{"formula": "ScTiInAl", "sg": "I4/mmm, no. 139", "xc": "DFT (r2SCAN)", "crystallographic density D_x [g/cc]": 5.047, "⟨d_NN⟩ [Å]": 2.937, "unit cell dimension a [Å]": 4.244, "lattice constant c [Å]": 17.15, "average Ti-site bond length (12 nearest neighbors) [Å]": 3.012}
{"formula": "YPtP2", "sg": "I-4m2", "xc": "DFT (LDA)", "mean atomic volume [A^3/atom]": 17.9}
{"formula": "Zn6PbS6Se", "sg": "R3m, no. 160", "xc": "DFT (PBEsol)", "formation energy from the elements [eV per atom]": -0.70}
{"formula": "AlAsTe2", "sg": "R3m", "xc": "DFT (LDA)", "density of electronic states g(E) within roughly 0.2 eV on either side of the Fermi level [states/eV per atom]": 0.339, "Fermi velocity averaged over the Fermi surface [10⁵ m/s]": 6.848}
{"formula": "ordered In0.75Ga0.25Sb", "sg": "Pm, no. 6", "xc": "DFT (r2SCAN)", "lowest q = 0 optical phonon frequency ν_opt (minus sign if imaginary) [cm⁻¹]": 32.07}
{"formula": "PtCu5", "sg": "P2/m", "xc": "r2SCAN+rVV10", "mean atomic volume [A^3/atom]": 12.0}
{"formula": "In5GaP6", "sg": "P3m1", "xc": "B3PW91", "calculated E_gap [eV]": 1.62}
{"formula": "WO2F2", "sg": "Pmc21", "xc": "HISS+SOC", "calculated E_gap [eV]": 4.38}